Calculated properties

r2SCAN ΔSCF on r2SCAN+rVV10 geometries run on hydroxylated wurtzite ZnO(0001) (5.6 bridging OH/nm²), Zn atom (in C2H5OZn; bonded to O, and to 2 O of the surface) of the adsorbed product of the step O-ZnEt* + H2O2 → O-Zn(OEt)* + H2O (earlier: ZnEt2 binds at O-H and loses Et as C2H6), adsorbate coverage of 0.92 per nm² (remark: not checked against measurements; the slab has an unscreened polarization field; the product may have lower forms) finished: Zn 2p3/2 binding energy shift with respect to the Zn atom bonded to 2 C in ZnEt2 vapour = -3.93 eV, initial-state part of the Zn 2p3/2 shift (relative to Zn bonded to 2 C in gaseous ZnEt2) = -3.05 eV, final-state (screening) part of the Zn 2p3/2 shift (relative to Zn bonded to 2 C in gaseous ZnEt2) = -0.88 eV